LDA predicts that a sheet of MgV2Cl6 in C2/m (1 layer) (remark: not the ground state; doubtful: it includes the strain energy of another functional's geometry) has an enthalpy of formation of -1.60 eV/atom.

rVV10 predicts that Hf$_3$Cu in #123 (remark: doubtful: it includes the strain energy of another functional's geometry) has an enthalpy of formation of -0.08 eV/atom.